Crystal & Space group & System & Theory & Remark & Binding energy to the dislocation (positive if they attract, Fermi level 0.69 eV above the valence band) [eV] & Binding energy to the dislocation (positive if they attract, Fermi level 1.38 eV above the valence band) [eV] \\
\hline
hexagonal carborundum (SiC) & P6_3mc & titanium on the silicon sublattice at a threading edge dislocation with b = 1/3⟨11-20⟩, 4H, Burgers vector b = 1/3⟨11-20⟩, dislocation line ∥ [0001], (1-100) glide plane, most stable core found, one defect every 10.1 Å along the dislocation & r²SCAN & this method missed its lab check in Si; may not be converged with the cell's size; a better reconstructed core would probably bind less & 2.56 & 2.65 \\